Calculated properties

InGaZnO4 [P2/m], Re on Ga's site, Ga and Zn ordered in rows, charge +4, atom: In with 6 O at 2.12 to 2.53 Å, 3.8 Å from the defect | HSE06 ΔSCF on r²SCAN geometries (remark: such values missed their lab check, which had only other elements) | In 3d core-level shift relative to the same site in the perfect crystal: 1.31 eV | In 3d core-level shift with respect to the site-averaged pristine bulk value: 1.28 eV
reaction Ni(iPr-amd)2* → Ni(iPr-amd)* + iPr-amd* on Al/Ni-terminated NiAl(110) precovered with 0.6 iPr-amd per nm², 1.64 nm² cell, iPr-amd: N,N'-diisopropylacetamidinate | optB88-vdW//rev-vdW-DF2 (remark: the same calculation in rev-vdW-DF2 missed its lab check on clean surfaces' barriers; the barrier may be far too high, as the top wasn't joined to the reactant; any barrier to entering the layer is left out; no saddle, as the path falls straight to the products) | apparent activation energy along the proposed path, relative to the reactant in the gas phase: -1.19 eV
N-covered RuAl(110) at a coverage of 1.0 N atoms/nm², starting from the clean surface, in-plane supercell area: 1.00 nm2 | r²SCAN+rVV10 (remark: from a provisional projection; r2SCAN+rVV10's magnetism here may be an artefact) | mean N-Ru ICOHP (added N bonded to 1 Al and 2 Ru): -6.20 eV | mean N-Ru bond order ICOBI (added N bonded to 1 Al and 2 Ru): 0.98 | mean N-Al ICOHP (added N bonded to 1 Al and 2 Ru): -4.77 eV | mean N-Al bond order ICOBI (added N bonded to 1 Al and 2 Ru): 0.53
free pair of neutral helium and selenium atoms, lowest-lying state found, measured from the free-atom dissociation limit | scalar-relativistic LDA (remark: not checked against measurements) | E_int at R = 0.3 Å: 567.8 eV | E_int at R = 0.35 Å: 396.2 eV | E_int at R = 0.4 Å: 288.3 eV | E_int at R = 0.45 Å: 215.4 eV | E_int at R = 0.5 Å: 163.0 eV | E_int at R = 0.6 Å: 94.28 eV
H2* + I* → HI* + H* on Mo(110) | optB88-vdW//rev-vdW-DF2 (remark: not checked against measurements) | reaction energy with each species adsorbed separately: 1.44 eV
CNH2* → NH2* + C* on Si-terminated CoSi2(111) | r²SCAN+rVV10//rev-vdW-DF2 (remark: not checked against measurements; the surface itself rearranges) | reaction energy with each species adsorbed separately: 0.24 eV
wurtzite BeO [P63mc], vanadium (V, which isn't a vacancy) on Be's site | HSE06 (remark: this method missed its lab check on levels) | full width at half maximum of the emission band at 300 K for hole capture at charge 0: 0.85 eV
alpha-Al2O3 [R-3c], interstitial Pt, in its lowest form at each charge | DD-r²SCAN (remark: not checked against measurements) | defect relaxation volume in charge state +1 at E_F = E_VBM: 20.8 Å3 | defect relaxation volume in charge state +1 at E_F = E_CBM: 28.8 Å3
amorphous Ga-Zn-O with Ga:Zn = 1:1, O atom (bonded to 1 Ga and 3 Zn; 3.01 Å from the defect) at an O vacancy holding one H (charge +1; as H on metal; the missing O was bonded to 1 Ga and 3 Zn; nearest metals Zn at 1.7 Å, Zn at 1.8 Å, Zn at 2.6 Å, Ga at 3.2 Å and Ga at 3.2 Å) | r2SCAN (remark: such values missed their lab check; a learned potential made the glass; includes a lasting rearrangement of the glass) | ¹⁷O quadrupolar coupling constant C_Q: -2.14 MHz | η_Q: 0.14
SiCl adsorbed on Co/Si-terminated CoSi(100) | r²SCAN+rVV10//rev-vdW-DF2 (remark: the same calculation in rev-vdW-DF2 missed its lab check; the slab's lower magnetic state isn't used) | formation energy relative to SiH4(g), HCl(g) and H2(g): -1.51 eV
Si(110) surface with H termination, reaction Si3H8(g) + H* → SiH3* + Si2H6(g) (exchange with a surface group; the molecule's Si atom gives one of its own H atoms to the leaving group, and takes the surface's) at a surface Si atom, 1.25 nm² simulation cell | ωB97M-V//r²SCAN+rVV10 with a CCSD(T) cluster correction (remark: not checked against measurements) | precursor-state adsorption energy before reaction (negative = bound): -0.43 eV | reaction energy with both reactants and products at infinite separation: -0.20 eV | pre-desorption reaction energy, from separated reactants to adsorbed products: -0.46 eV | desorption energy of the gaseous product: 0.26 eV
gas-phase dissociative ionization e⁻ + SiF3(OtBu) → SiF2(OtBu) + F⁺ + 2 e⁻ | r²SCAN-D4//ωB97X-D3(BJ) (remark: not checked against measurements) | 0 K thermochemical threshold energy: 24.40 eV
hydroxylated (101) face of α-cristobalite SiO2 with 4.9 OH nm⁻² present as single silanols, band of the twist of SiH2 bonded to two O (one mode per cell) at the reacting site after the step O-SiH3* + H2O → O-SiH2(OH)* + H2 (earlier: SiH3(NiPr2) binds at O-H and loses NiPr2 as HNiPr2), slab model with a cell area of 1.6 nm² | rev-vdW-DF2 (remark: such values missed their lab check in r2SCAN+rVV10; the product may have lower forms) | harmonic normal-mode frequency: 748 cm-1
Si2N2O [Cmc21], Ti on Si's site, charge -1, spin 1/2, about C1 symmetry, nucleus: Si with 1 O at 1.64 Å and 3 N at 1.67 to 1.74 Å, 3.09 Å from the atom with the most spin | PBEsol on HSE06 geometries | Voronoi atomic spin population ρ: 0.013 electrons
amorphous HfO2 with 6.7 OH/nm², reaction butanal → C4H7O* + H* (as an enolate), 1.19 nm² periodic slab model | HSE06-D3(BJ)//r²SCAN+rVV10 (remark: r2SCAN+rVV10 missed its lab check on barriers; one patch of a glass that a learned potential made) | energy barrier with respect to the adsorbed state: 0.96 eV | ΔE‡ relative to the separated reactants: -0.27 eV
single Co adatom on clean GaN(10-10) | transition-state theory on PBEsol with r²SCAN+rVV10's prefactor (remark: the same calculation in r2SCAN+rVV10 missed its lab check on barriers; assumes that the spin changes freely along the path; functionals disagree on its spin) | single-path hopping rate in the most favourable direction at 25 °C: 23000 s⁻¹ | single-path hopping rate in the most favourable direction at 100 °C: 990000 s⁻¹ | single-path hopping rate in the most favourable direction at 250 °C: 7.4e+07 s⁻¹ | single-path hopping rate in the most favourable direction at 400 °C: 8.1e+08 s⁻¹